| crystal | symmetry | case | theory | remark | result |
|---|---|---|---|---|---|
| CoTaMo4 | Cmmm | - | EAM (force field) | - | shear modulus (Hill average) 96.20 GPa; Young's modulus (Hill average) 251.0 GPa; Poisson's ratio (Hill average) 0.304; longitudinal speed of sound in a polycrystal 5.530 km/s; transverse speed of sound in a polycrystal 2.933 km/s; elastic Debye temperature 392.0 K |
| Cd4 Hg1 Se6 Zn1 | P1 | - | SevenNet-0+D3(BJ) (machine-learned potential) | - | shear modulus (Hill average) 11.10 GPa; Young's modulus (Hill average) 31.02 GPa; Poisson's ratio (Hill average) 0.398; longitudinal speed of sound in a polycrystal 3.323 km/s; transverse speed of sound in a polycrystal 1.369 km/s; elastic Debye temperature 152.3 K |
| C1 S2 | P4_2/mnm | - | optB86b-vdW | - | shear modulus (Hill average) 1.78 GPa; Young's modulus (Hill average) 4.86 GPa; elastic constant C11 6.54 GPa; elastic constant C12 6.12 GPa; elastic constant C13 5.04 GPa |
| Nb2MoO8 | C2/m | - | PET-OMAD-S (machine-learned potential) | - | shear modulus (Hill average) 56.98 GPa; Young's modulus (Hill average) 155.5 GPa; Poisson's ratio (Hill average) 0.365; longitudinal speed of sound in a polycrystal 7.722 km/s; transverse speed of sound in a polycrystal 3.563 km/s; elastic Debye temperature 498.4 K |
| Au8 Bi2 Sb1 | C2/m | - | PET-MAD-S 1.6 (machine-learned potential) | - | shear modulus (Hill average) 15.97 GPa; Young's modulus (Hill average) 45.61 GPa; Poisson's ratio (Hill average) 0.428; longitudinal speed of sound in a polycrystal 2.908 km/s; transverse speed of sound in a polycrystal 1.033 km/s; elastic Debye temperature 126.0 K |
| Nb2PtSi2 | Immm | - | PET-OMat-S (machine-learned potential) | - | shear modulus (Hill average) 81.67 GPa; Young's modulus (Hill average) 215.8 GPa; Poisson's ratio (Hill average) 0.321; longitudinal speed of sound in a polycrystal 5.771 km/s; transverse speed of sound in a polycrystal 2.964 km/s; elastic Debye temperature 395.4 K |
| F8 Gd1 Li2 Yb1 | I-4 | - | SevenNet-0 (machine-learned potential) | - | shear modulus (Hill average) 23.48 GPa; Young's modulus (Hill average) 63.58 GPa; elastic constant C11 103.9 GPa; elastic constant C12 55.45 GPa; elastic constant C13 56.80 GPa; elastic constant C33 108.0 GPa |
| As2 O7 Zn2 | P-1 | - | MACE-MPA-0 (machine-learned potential) | - | shear modulus (Hill average) 35.92 GPa; Young's modulus (Hill average) 95.88 GPa; Poisson's ratio (Hill average) 0.335; longitudinal speed of sound in a polycrystal 5.546 km/s; transverse speed of sound in a polycrystal 2.765 km/s; elastic Debye temperature 396.8 K |
| Cu1 Rb1 S2 Zn1 | Cmme | - | GGA-PBEsol | - | shear modulus (Hill average) 11.76 GPa; Young's modulus (Hill average) 30.82 GPa; Poisson's ratio (Hill average) 0.310; longitudinal speed of sound in a polycrystal 3.213 km/s; transverse speed of sound in a polycrystal 1.686 km/s |
| LaPdAs | P-6m2 | - | PET-MAD-S 1.6 (machine-learned potential) | - | shear modulus (Hill average) 37.81 GPa; Young's modulus (Hill average) 98.58 GPa; elastic constant C11 152.6 GPa; elastic constant C12 77.80 GPa; elastic constant C13 46.96 GPa; elastic constant C33 118.9 GPa |
| Br6 Ce1 Cs2 | P-3m1 | - | SG4 | - | shear modulus (Hill average) 3.99 GPa; Young's modulus (Hill average) 10.29 GPa; elastic constant C11 19.05 GPa; elastic constant C12 6.17 GPa; elastic constant C13 3.31 GPa |
| In1 S3 Sb1 | P3m1 | - | rVV10 | - | shear modulus (Hill average) 13.55 GPa; Young's modulus (Hill average) 36.55 GPa; elastic constant C11 81.36 GPa; elastic constant C12 46.47 GPa; elastic constant C13 21.37 GPa |
| La2MnFe3As4 | P-4m2 | - | SevenNet-0 (machine-learned potential) | not the ground state | shear modulus (Hill average) 25.40 GPa; Young's modulus (Hill average) 69.31 GPa; elastic constant C11 111.8 GPa; elastic constant C12 62.29 GPa; elastic constant C13 72.83 GPa; elastic constant C33 135.8 GPa |
| ordered Ga0.5Al0.5As0.5Sb0.5 | Pmc2_1 | - | PET-OMat-S (machine-learned potential) | - | shear modulus (Hill average) 31.95 GPa; Young's modulus (Hill average) 79.93 GPa; Poisson's ratio (Hill average) 0.251; Vickers hardness (empirical estimate) 4.825 GPa; longitudinal speed of sound in a polycrystal 4.599 km/s; transverse speed of sound in a polycrystal 2.653 km/s |
| AlPTe2Se2 | P1 | - | MACE-MPA-0 (machine-learned potential) | - | shear modulus (Hill average) 9.68 GPa; Young's modulus (Hill average) 24.72 GPa; Poisson's ratio (Hill average) 0.277; longitudinal speed of sound in a polycrystal 2.749 km/s; transverse speed of sound in a polycrystal 1.526 km/s; elastic Debye temperature 160.4 K |
| Nb3Ru4Al | R-3m | - | PET-MAD-S 1.6 (machine-learned potential) | - | shear modulus (Hill average) 74.59 GPa; Young's modulus (Hill average) 198.2 GPa; elastic constant C11 283.0 GPa; elastic constant C12 136.8 GPa; elastic constant C13 148.4 GPa; elastic constant C33 305.6 GPa |
| Al3 As4 B1 | Cm | keeping the Ga3BAs4 lattice | r²SCAN | - | shear modulus (Hill average) 53.97 GPa; Young's modulus (Hill average) 134.3 GPa; longitudinal speed of sound in a polycrystal 6.313 km/s; transverse speed of sound in a polycrystal 3.672 km/s; elastic Debye temperature 444.6 K |
| IrPTe | P21/c | - | PET-MAD-S 1.6 (machine-learned potential) | - | shear modulus (Hill average) 90.76 GPa; Young's modulus (Hill average) 223.5 GPa; Poisson's ratio (Hill average) 0.231; longitudinal speed of sound in a polycrystal 5.089 km/s; transverse speed of sound in a polycrystal 3.009 km/s; elastic Debye temperature 369.5 K |
| Ga3 Nb2 Si1 | Fddd | - | SevenNet-0 (machine-learned potential) | - | shear modulus (Hill average) 58.66 GPa; Young's modulus (Hill average) 158.1 GPa; Poisson's ratio (Hill average) 0.348; longitudinal speed of sound in a polycrystal 5.882 km/s; transverse speed of sound in a polycrystal 2.842 km/s; elastic Debye temperature 376.5 K |
| Cu1 Ga3 Sc2 | P3m1 | - | PET-OMAD-S (machine-learned potential) | - | shear modulus (Hill average) 62.83 GPa; Young's modulus (Hill average) 152.4 GPa; elastic constant C11 180.2 GPa; elastic constant C12 67.87 GPa; elastic constant C13 41.20 GPa; elastic constant C33 144.3 GPa |
| Mg2Cd2HgTe5 | Cm | - | PET-MAD-S 1.6 (machine-learned potential) | - | shear modulus (Hill average) 11.61 GPa; Young's modulus (Hill average) 31.55 GPa; Poisson's ratio (Hill average) 0.359; longitudinal speed of sound in a polycrystal 3.142 km/s; transverse speed of sound in a polycrystal 1.476 km/s; elastic Debye temperature 151.7 K |
| COTe | R3m | - | rVV10 | - | shear modulus (Hill average) 5.03 GPa; Young's modulus (Hill average) 12.72 GPa; elastic constant C11 12.66 GPa; elastic constant C12 5.00 GPa; elastic constant C13 2.83 GPa |
| MoCr2C | Cmcm | - | PET-OMat-S (machine-learned potential) | - | shear modulus (Hill average) 122.3 GPa; Young's modulus (Hill average) 321.8 GPa; Poisson's ratio (Hill average) 0.316; longitudinal speed of sound in a polycrystal 7.400 km/s; transverse speed of sound in a polycrystal 3.842 km/s; elastic Debye temperature 582.4 K |
| As4 Ge1 In2 Zn1 | I-42m | - | PET-OMat-S (machine-learned potential) | - | shear modulus (Hill average) 29.70 GPa; Young's modulus (Hill average) 75.17 GPa; elastic constant C11 79.78 GPa; elastic constant C12 39.77 GPa; elastic constant C13 40.25 GPa; elastic constant C33 80.11 GPa |
| Cs2NaGaBr6 | Fm-3m | - | BEEF-vdW | - | shear modulus (Hill average) 9.31 GPa; Young's modulus (Hill average) 23.29 GPa; elastic constant C11 27.76 GPa; elastic constant C12 9.46 GPa; elastic constant C44 9.42 GPa |
| SrCdGeSe4 | Ama2 | - | PET-OMat-S (machine-learned potential) | - | shear modulus (Hill average) 14.04 GPa; Young's modulus (Hill average) 36.15 GPa; Poisson's ratio (Hill average) 0.288; longitudinal speed of sound in a polycrystal 3.139 km/s; transverse speed of sound in a polycrystal 1.714 km/s; elastic Debye temperature 184.8 K |
| AgNiI4 | C2 | - | PET-OMat-S (machine-learned potential) | doubtful | shear modulus (Hill average) 3.70 GPa; Young's modulus (Hill average) 9.20 GPa; highest zone-centre vibration of the computed cell 217.8 cm⁻¹; Poisson's ratio (Hill average) 0.244; longitudinal speed of sound in a polycrystal 1.524 km/s; transverse speed of sound in a polycrystal 0.886 km/s |
| Ag1 Al2 Li1 Te4 | I-4 | - | PET-OMat-S (machine-learned potential) | - | shear modulus (Hill average) 14.68 GPa; Young's modulus (Hill average) 38.49 GPa; elastic constant C11 47.24 GPa; elastic constant C12 27.02 GPa; elastic constant C13 28.32 GPa; elastic constant C33 44.29 GPa |
| Ag1 Mg1 Pd2 | F-43m | - | EAM (force field) | doubtful: the cell is unstable against strain in DFT | shear modulus (Hill average) 19.99 GPa; Young's modulus (Hill average) 56.80 GPa; Poisson's ratio (Hill average) 0.421 |
| In1 La1 Ni2 | P6_3/mmc | - | SevenNet-l3i5 (machine-learned potential) | - | shear modulus (Hill average) 24.73 GPa; Young's modulus (Hill average) 66.67 GPa; energy relative to the Pmma structure 61.50 meV/atom; Poisson's ratio (Hill average) 0.348; longitudinal speed of sound in a polycrystal 3.708 km/s; transverse speed of sound in a polycrystal 1.792 km/s |
| Hg1 In1 La1 S3 | Cmcm | - | PET-OMat-S (machine-learned potential) | - | shear modulus (Hill average) 8.40 GPa; Young's modulus (Hill average) 20.79 GPa; Poisson's ratio (Hill average) 0.238; longitudinal speed of sound in a polycrystal 2.198 km/s; transverse speed of sound in a polycrystal 1.289 km/s; elastic Debye temperature 136.7 K |
| Cu2 Mn1 Sc8 | C2/m | - | MACE-MPA-0 (machine-learned potential) | - | shear modulus (Hill average) 28.70 GPa; Young's modulus (Hill average) 75.14 GPa; Poisson's ratio (Hill average) 0.309; longitudinal speed of sound in a polycrystal 5.093 km/s; transverse speed of sound in a polycrystal 2.679 km/s; elastic Debye temperature 326.1 K |